Calculated properties

Within DFT-PBEsol, Al₂Te₃ [R3] (remark: doubtful) is found to have a ⟨ε∞⟩ of 8.912 and an orientationally averaged refractive index in the long-wavelength limit of 2.985.